PBEsol on HSE06 geometries gives an O vacancy with added N (charge +1; 7.0 Å into the amorphous In3GaZn2O8 from the interface; nearest its centre are N at 0.0 Å, O at 1.5 Å and In at 2.2 Å) in a stack of amorphous Al2O3 on amorphous In3GaZn2O8 (remark: atoms' shifts narrowly missed their lab check; one small model of the interface; includes a wider rearrangement of the stack) an initial-state O 1s binding energy shift due to the defect, for a single atom 3.1 Å from the defect centre of 0.03 eV, an initial-state Zn 2p binding energy shift due to the defect, for a single atom 3.1 Å from the defect centre of 0.50 eV, an initial-state In 3d binding energy shift due to the defect, for a single atom 3.3 Å from the defect centre of 0.11 eV, an initial-state O 1s binding energy shift due to the defect, for a single atom 3.3 Å from the defect centre of 0.37 eV, an initial-state Zn 2p binding energy shift due to the defect, for a single atom 3.3 Å from the defect centre of 0.52 eV and an initial-state In 3d binding energy shift due to the defect, for a single atom 3.4 Å from the defect centre of 0.07 eV.